Calculated properties

Q: What does RPBE//rev-vdW-DF2 give for the reaction HCHO* → CH2* + O* on Ru(0001) precovered with 1.3 dmpd per nm² (1.59 nm² cell, dmpd: 2,4-dimethylpentadienyl) (remark: not checked against measurements)?
A: The reaction energy (each species adsorbed separately) is -0.93 eV.

Q: What does r2SCAN+rVV10//rev-vdW-DF2 give for the reaction MoCl5* + SiCl3* → MoCl4* + SiCl4* on hexagonal MoSi2(10-11) with Si termination (remark: this method puts whole depositions too far uphill; the surface itself rearranges)?
A: The reaction energy (each species adsorbed separately) is 0.34 eV.

Q: What does r2SCAN+rVV10//rev-vdW-DF2 give for CH3CCHC(a) → CH2CCHC(a) + H(a) on the Al-terminated (10-11) face of Ni2Al3 (remark: not checked against measurements)?
A: The reaction energy (each species adsorbed separately) is 0.19 eV.

Q: What does optB88-vdW//rev-vdW-DF2 give for the reaction CoH(tmeda)Cl* + H* → Co(tmeda)Cl* + H2* on Co(0001) (tmeda: tetramethylethylenediamine) (remark: this method puts whole depositions too far uphill; a pose with a barely broken bond is lower)?
A: The reaction energy (each species adsorbed separately) is 0.86 eV.

Task: estimate the r2SCAN+rVV10 result for the reaction Ge-Se + H2O → Ge-OH + H-Se of one molecule with one Ge-Se bond in non-crystalline GeSe (at one 2.47 Å bond picked as typical, with the attacked Ge bonded to 2 Se and 2 Ge, and the leaving Se to 3 Ge at angles of 111° and 116° to the bond) (remark: this method missed its lab check on reaction energies; a learned potential made the glass).
Answer: reaction energy (from the free gas and the empty glass, negative if favourable) 1.00 eV

Task: estimate the r2SCAN+rVV10 result for the etch step *PdBr + *Br → PdBr2(g) (the Pd is an adatom, and takes Br from the terrace) on Pd(111) with 3.8 Br per nm² on its terrace (1.05 nm² cell) (remark: not checked against measurements; r2SCAN+rVV10's magnetism here may be an artefact; the open-shell product is less sure).
Answer: reaction energy (to the separated products) 3.71 eV, desorption energy of the gaseous product 4.11 eV and desorption energy of the gaseous product (from its lowest adsorbed form found) 4.24 eV

Task: estimate the optB88-vdW//rev-vdW-DF2 result for CHNH* dissociating to CNH* + H* on Al/Cu-terminated θ-CuAl2(101) (remark: not checked against measurements).
Answer: reaction energy (each species adsorbed separately) 0.49 eV

Q: What does RPBE//r2SCAN+rVV10 give for the reaction O-H* + VCp2 → O-V(C5H5)* + CpH (first ligand exchange) on α-cristobalite SiO2(101) with 4.9 single silanols per nm² (1.63 nm² cell) (remark: not checked against measurements; a second program differs on some of this step's energies)?
A: The reaction energy (from the separated reactants to the separated products) is 1.05 eV, the reaction energy (from the separated reactants to the adsorbed products, before desorption) is 0.67 eV and the desorption energy of the gaseous product is 0.38 eV.

Task: estimate the rev-vdW-DF2 result for the reaction BH3* + I* → BH2* + HI* on Mo(110) precovered with 6.2 I per nm² (simulation cell of 1.12 nm² in the surface plane) (remark: not checked against measurements).
Answer: reaction energy (each species adsorbed separately) 1.76 eV

Task: estimate the r2SCAN+rVV10//rev-vdW-DF2 result for the elementary step SiH2Cl2(ads) → SiHCl2(ads) + H(ads) on CO-precovered (5.7 nm⁻²) δ-Ni2Si(100) with Ni termination, indexed in the b < a < c setting (simulation cell of 1.05 nm² in the surface plane) (remark: not checked against measurements; the layer rearranges into a higher form than its reference, and a lower one may exist; an adsorbed state may be short-lived).
Answer: reaction energy (each species adsorbed separately) -0.04 eV

Task: estimate the RPBE//r2SCAN+rVV10 result for the etch step (*Si)SiCl3 + *Si-Cl → *Si-*Si + SiCl4(g) (SiCl4 leaving, with a neighbour's Cl; once the site has reacted with 2 Cl2) on (2×1) Si(100) with Cl on every dimer atom, one each (lateral cell area of 1.18 nm²) (remark: not checked against measurements; includes the strain of a crowded layer; the atom is taken from another neighbour than the equation's).
Answer: reaction energy (to the separated products, at the best site found) -3.35 eV

Q: What does r2SCAN on r2SCAN+rVV10 geometries give for the reaction Na-O + NH3 → Na-NH2 + H-O of one molecule with one Na-O bond in non-crystalline Na2Si2O5 (for one 2.27 Å bond chosen for a low-energy transition state, attacked Na bonded to 4 O, leaving O bonded to 1 Si and 3 Na at 88°, 120° and 139° to that bond) (remark: the same calculation in r2SCAN+rVV10 missed its lab check on reaction energies; a learned potential made the glass; other bonds change too; the search is unsure in glasses with a metal; includes a lasting rearrangement of the glass)?
A: The reaction energy (from the free gas and the empty glass, negative if favourable) is 0.38 eV.

Q: What does RPBE//rev-vdW-DF2 give for the reaction CHCCHCC* → CCCHCC* + H* on Al/Co-terminated CoAl(110) precovered with 14.3 Al per nm² (0.91 nm² cell) (remark: not checked against measurements; the surface itself rearranges)?
A: The reaction energy (each species adsorbed separately) is -0.17 eV.

Q: What does rev-vdW-DF2//r2SCAN+rVV10 give for the reaction O-H* + GeF4 → O-GeF3* + HF (first ligand exchange) on hydroxylated monoclinic HfO2(-111), with 2.3 terminal OH and 2.3 bridging OH per nm² (1.31 nm² cell) (remark: not checked against measurements)?
A: The reaction energy (from the separated reactants to the separated products) is -1.52 eV, the reaction energy (from the separated reactants to the adsorbed products, before desorption) is -2.19 eV and the desorption energy of the gaseous product is 0.67 eV.

Q: What does RPBE//rev-vdW-DF2 give for the reaction Hf(CH3)2Cp2* + H* → Hf(CH3)2(Cp)* + CpH* on Hf/N-terminated HfN(100) (remark: this method puts whole depositions too far uphill; an adsorbed state has a lower form, perhaps behind a barrier)?
A: The reaction energy (each species adsorbed separately) is -0.11 eV.

Task: estimate the rev-vdW-DF2 result for the reaction Si2H6* → 2 SiH3* on Si-terminated IrSi(011) (axes b < a < c) precovered with 2.5 CH2CHCH2 per nm² (simulation cell of 1.57 nm² in the surface plane) (remark: not checked against measurements; it may split as it lands).
Answer: reaction energy (each species adsorbed separately) -2.98 eV